Computed values

We ran r2SCAN on CdSeO$_4$ (space group #31) (300 K) and found that its lattice thermal conductivity is 1.8 W/(m K), its isotopically pure lattice thermal conductivity is 1.8 W/(m K), its lattice thermal conductivity in 100 nm grains is 1.4 W/(m K), its lattice thermal diffusivity is 0.77 mm²/s, its isochoric heat capacity is 2.30 MJ/(m³ K) and its heat capacity weighted anharmonic linewidth percent of frequency is 4.8.

When Bi2SeS2 (space group R-3m) (at 300 K) is calculated with r²SCAN+rVV10, the median speed (heat carriers along the best direction) is 1.4 km/s and the median lifetime (heat carriers along the best direction) is 15 ps.